Calculated properties

We ran r²SCAN on zirconium oxide (Zr₂O₃) (No. 62) and found that its electron effective mass mn* (density of states) is 1.1 m_0, its 300 K effective density of conduction-band states NC is 3e+19 per cm³, its energy difference between the first and second conduction bands is 0.42 eV, its effective mass of holes is 1.1 m_0, its mh* (DOS) is 2.1 m_0 and its effective valence band density of states (300 K) is 7.5e+19 per cm³.

When cesium rubidium cadmium fluoride (Cs₂RbCd₂F₇) (No. 139) is calculated with r²SCAN, the electron effective mass mn* (density of states) is 0.50 m_0, the 300 K effective density of conduction-band states NC is 8.7e+18 per cm³, the energy difference between the first and second conduction bands is 1.15 eV, the effective mass of holes is 2.1 m_0, the mh* (DOS) is 9.4 m_0 and the effective valence band density of states (300 K) is 7.3e+20 per cm³.

We ran r2SCAN+U on MnAl2Sb2(PO4)6 (R-3) and found that its electron effective mass mn* (density of states) is 0.77 m_0, its 300 K effective density of conduction-band states NC is 1.7e+19 per cm³, its energy of the next same-spin conduction band above the lowest conduction band is 0.41 eV, its energy distance to the bottom of the conduction band of opposite spin is 0.03 eV, its effective mass of holes is 6.6 m_0 and its mh* (DOS) is 7.3 m_0.

When CsAcSe2 (R-3m) is calculated with r2SCAN+rVV10, the electron effective mass mn* (density of states) is 1.3 m_0, the 300 K effective density of conduction-band states NC is 3.5e+19 per cm³, the energy difference between the first and second conduction bands is 2.17 eV, the effective mass of holes is 1.5 m_0, the mh* (DOS) is 3.7 m_0 and the effective valence band density of states (300 K) is 1.8e+20 per cm³.

When BeCdP₄Si₂ (No. 82) is calculated with r²SCAN, the electron effective mass mn* (density of states) is 1.2 m_0, the 300 K effective density of conduction-band states NC is 3.2e+19 per cm³, the energy difference between the first and second conduction bands is 0.13 eV, the effective mass of holes is 0.47 m_0, the mh* (DOS) is 1.2 m_0 and the effective valence band density of states (300 K) is 3.4e+19 per cm³.

When cesium potassium magnesium bromide (CsK₂MgBr₅) (No. 71) is calculated with r2SCAN+rVV10, the electron effective mass mn* (density of states) is 0.37 m_0, the 300 K effective density of conduction-band states NC is 5.7e+18 per cm³, the energy difference between the first and second conduction bands is 1.35 eV, the effective mass of holes is 2.0 m_0, the mh* (DOS) is 7.4 m_0 and the effective valence band density of states (300 K) is 5.1e+20 per cm³.

We ran r2SCAN+rVV10 on AgCl₄ITl₂ (No. 10) and found that its electron effective mass mn* (density of states) is 1.5 m_0, its 300 K effective density of conduction-band states NC is 4.5e+19 per cm³, its energy difference between the first and second conduction bands is 1.99 eV, its effective mass of holes is 1.8 m_0, its mh* (DOS) is 3.8 m_0 and its effective valence band density of states (300 K) is 1.8e+20 per cm³.

When rubidium sodium gold fluoride (Rb₂NaAuF₆) (No. 87) is calculated with r²SCAN, the electron effective mass mn* (density of states) is 12 m_0, the 300 K effective density of conduction-band states NC is 9.9e+20 per cm³, the energy difference between the first and second conduction bands is 4.05 eV, the effective mass of holes is 7.8 m_0, the mh* (DOS) is 21 m_0 and the effective valence band density of states (300 K) is 2.4e+21 per cm³.